Simulation summary

a-InGaZnO$_4$ obtained at a quenching rate of 3 K ps⁻¹, O atom (bonded to 2 Ga and 2 Zn; 3.15 Å from the defect) at an O vacancy (charge 0; the missing O was bonded to 2 In, 1 Ga and 1 Zn; nearest metals Ga at 1.5 Å, Zn at 1.8 Å, In at 2.0 Å, In at 2.5 Å and Zn at 3.3 Å) by r²SCAN (remark: such values missed their lab check; a learned potential made the glass) → quadrupole coupling C_Q of ¹⁷O 3.08 MHz, field-gradient asymmetry η 0.70